Calculated properties

1. HfZrTi2As2 (Cmcm, orthorhombic): MACE-MPA-0 (machine-learned potential) volume 17.3 Å³ per atom
2. NbAg5 (P4/mmm, tetragonal): PBEsol volume 16.7 Å³ per atom
3. Pt2Al3 (P-3m1, trigonal), uniaxial [0001] strain of +1.2%: HSE06 volume 16.0 Å³ per atom
4. Ta2Co2AlAs (Ama2, orthorhombic): r2SCAN volume 15.3 Å³ per atom